Calculated properties

crystal; symmetry; system; method; remark; result
wurtzite AlN; P63mc; Hf on Al's site next to interstitial H, charge -1, spin 1/2, about C1 symmetry, nucleus: N with 4 Al at 1.86 to 1.91 Å, 3.62 Å from the atom with the most spin; PBEsol on HSE06 geometries; -; "¹⁴N Fermi contact hyperfine constant 28.9 MHz; ¹⁴N anisotropic hyperfine constant b (A∥ = a + 2b) 1.44 MHz; CQ(¹⁴N) -0.15 MHz; net unpaired spin inside the atomic Voronoi polyhedron 0.046 electrons"
wurtzite GaN; -; Au substitutional on Ga (Au_Ga), charge +1, spin 3/2, about C3v symmetry, nucleus: N with 4 Ga at 1.93 to 1.96 Å, 4.93 Å from the atom with the most spin, mean of 6 alike; r²SCAN on HSE06 geometries; in a test radical the isotropic part was over 25% off the all-electron value; "¹⁴N Fermi contact hyperfine constant 1.29 MHz; ¹⁴N anisotropic hyperfine constant b (A∥ = a + 2b) 0.61 MHz"
c-BN; -; Mg–C defect pair (Mg_B–C_N), charge -1, spin 1/2, about C3v symmetry, nucleus: N with 4 B at 1.55 to 1.58 Å, 2.6 Å from the atom with the most spin, mean of 6 alike; r²SCAN on HSE06 geometries; in a test radical the isotropic part was over 25% off the all-electron value; "¹⁴N Fermi contact hyperfine constant 1.06 MHz; ¹⁴N anisotropic hyperfine constant b (A∥ = a + 2b) 0.42 MHz"